Calculated properties

According to GGA-PBEsol, CrAl (Cmcm) has a mass per unit volume of 5.071 g/cm^3, a mean distance to the closest neighbouring atom of 2.448 Å, an a-axis lattice constant of 2.548 Å, a b of 9.728 Å, a c-axis length of 4.173 Å and an average Al-site bond length (2 nearest neighbors) of 2.483 Å.